First-principles data

Within rev-vdW-DF2, Co(0001) slab with a SiCl adsorbate layer (surface cell area 0.85 nm²) (remark: not checked against measurements) is found to have an average formation energy ΔE_form per adsorbed species at 1.2 adsorbates/nm², with gaseous SiH4, HCl and H2 as references of -2.01 eV, an average formation energy ΔE_form per adsorbed species at 4.7 adsorbates/nm², with gaseous SiH4, HCl and H2 as references of -2.12 eV, an average formation energy ΔE_form per adsorbed species at 5.9 adsorbates/nm², with gaseous SiH4, HCl and H2 as references of -2.12 eV, an average formation energy ΔE_form per adsorbed species at 7.1 adsorbates/nm², with gaseous SiH4, HCl and H2 as references of -2.12 eV, an average formation energy ΔE_form per adsorbed species at 9.4 adsorbates/nm², with gaseous SiH4, HCl and H2 as references of -1.95 eV and an average formation energy ΔE_form per adsorbed species at 10.6 adsorbates/nm², with gaseous SiH4, HCl and H2 as references of -1.81 eV. Within B3LYP-D4/C-PCM with 12 explicit outer waters, [Zr(CO3)(OH)2(H2O)3]⁰(aq) (pentagonal bipyramidal, singlet, ligand bound by 2 O; ligand, in any protonation state: carbonate) is found to have a ⟨r(Zr–O_lig)⟩ of 2.207 Å, a ⟨r(Zr–OOH)⟩ of 2.045 Å, an average Zr–OH₂ bond length of 2.253 Å, a total number of HBs donated to the outer solvating waters of 6 and a nHB accepted from outer-shell waters of 4. Within LAK on r²SCAN geometries, an In atom (neighbours O at 2.06, 2.15, 2.18, 2.20 and 2.23 Å; nearest metal Zn at 2.95 Å; 3.83 Å from the defect) at interstitial H (charge +1; as a hydroxyl; nearest metals Zn at 2.3 Å, In at 2.6 Å, In at 2.7 Å, In at 2.8 Å and In at 2.9 Å) in amorphous In-Ga-Zn-O (In:Ga:Zn = 5:1:3) (remark: such values missed their lab check, which had only other elements; a learned potential made the glass) is found to have a ¹¹⁵In NMR quadrupolar coupling parameter C_Q of 308 MHz and a quadrupolar asymmetry parameter ηQ of 0.68. Within HSE, an N dangling bond (backed by two Si) with Se in place of the N near the interface of Si4O5N2 on Si(001) (4.5 Å into the amorphous Si4O5N2 from interface 2) (remark: one site in one model; shallow levels aren't counted) is found to have a most stable charge state over the full Si bandgap of 0.00 e. HfI4 adsorbed on a full inhibitor layer of aniline (bound by aniline + OH* → C6H6N* + H2O; 4.2 per nm²), less one molecule per cell, on amorphous HfO2 surface bearing 6.7 OH groups per nm² (1.19 nm² slab cell, gas phase at 10 Pa) was studied in transition-state theory on optB88-vdW//r²SCAN+rVV10 (remark: not checked against measurements; one patch of a glass that a learned potential made; with estimated vibrations), where its base-10 logarithm of the equilibrium fractional coverage of the intact adsorbate at 250 °C, without reactions equals -6.5. Within r²SCAN, a Si dangling bond (backed by three C) with added H near the interface of SiO2 on 4H-SiC(11-20) (0.8 Å into the 4H-SiC from interface 2) (remark: one site in one model; this method missed its lab check) is found to have a length of the Si-H bond, charge 0 of 1.463 Å, a harmonic Si-H stretch frequency at charge 0 of 2361 1/cm, an anharmonic Si-H stretch wavenumber, charge state 0 of 2307 1/cm, a harmonic ω(Si-D) at charge state 0 of 1698 1/cm and a Si-D stretch frequency including anharmonicity, defect charge 0 of 1671 1/cm. Within HSE, a stack of SiO2 on Si(001) under 1.5% biaxial tension (int. 2) (remark: one small model of the interface; this method missed its lab check) is found to have a ΔEV = EV(Si) − EV(a-SiO2) of 4.28 eV and a conduction band step going from Si up to amorphous SiO2 of 2.32 eV. Within r²SCAN, fluorine impurity at the CSL Σ3 (111)[1-10] symmetric tilt boundary in face-centred cubic rhodium (minimum-energy interstitial configuration, one solute per 0.75 nm²) (remark: this method missed its lab check) is found to have an energy of the segregated solute minus that of the solute on a substitutional site in bulk Rh of 1.31 eV. Within transition-state theory on r²SCAN+rVV10, bis(diethylamino)silane adsorbed on a full inhibitor layer of (dimethylamino)trimethylsilane (bound by SiMe3(NMe2) → SiC5H14N* + ½ H2; 1.9 per nm²) on bare Ru(0001) slab (1.57 nm² slab cell, gas phase at 10 Pa) (remark: not checked against measurements; it binds more strongly between the inhibitors; with estimated vibrations) is found to have a base-10 logarithm of the equilibrium fractional coverage of the intact adsorbate at 250 °C, without reactions of -10.5. the sublimation 1/3 Ga3(NMe2)3H6(s) → GaC2H8N(g) (molecular crystal in the P21/c structure, primitive cell of 4 formula units) was studied in r²SCAN-D4//rev-vdW-DF2 (remark: the same calculation in rev-vdW-DF2 missed its lab check on differences between like compounds), where its static sublimation energy without vibrational contributions equals 135.5 kJ/mol and its Δ_subH at 298 K equals 129.0 kJ/mol. Ca-substituted m-phase ZrO2 (P21/c) with a Ca cation fraction of 3.12% and a compensating O-vacancy fraction of 1.56% (fully relaxed, single Zr31CaO63 SQS) was studied in r²SCAN (remark: not checked against measurements), where its orientationally averaged ε∞ equals 4.78. A suspended (110)-oriented film, 0.76 nm in thickness, of cubic Cu [Fm-3m, cubic] (6 atomic planes, ordered array of 5.5 H adatoms per nm² on the upper surface, at 300 K, current flow in the [001] direction) was studied in RPBE on rescaled r²SCAN geometries (remark: not checked against measurements), where its conductance per unit width in the ballistic limit equals 7.01 G₀/nm, its specific ballistic conductance Gb/A equals 0.697 ×10¹⁵ S/m², its ballistic conductance per unit area normalised by its bulk value equals 0.663, its conductivity relative to bulk at the same constant relaxation time equals 0.586 and its ballistic conductance relative to the clean film along the same crystal direction equals 0.712.